Computed values

| Compound | Space group | Theory | Remark | Excess enthalpy over a mechanical mixture of C2/m LuZrAu<sub>4</sub> and C2/m LuZrPt<sub>4</sub> [meV atom⁻¹] |
|---|---|---|---|---|
| LuZrPtAu<sub>3</sub> | Cm, #8 | PBEsol | doubtful: it includes the strain energy of another functional's geometry | -65.50 |
| LuZrPt2Au2 | Cm | PBEsol | doubtful: it includes the strain energy of another functional's geometry | -82.28 |